| Crystal | Space group | Case | Theory | Result |
|---|---|---|---|---|
| ZnBr₂ | Ibam | (0 1 0) surface | r2SCAN+rVV10 | VBM depth below vacuum 7.4 eV |
| Sr₂CaP₂ | Cmc2₁ | - | r2SCAN+rVV10 | compression modulus 41 GPa |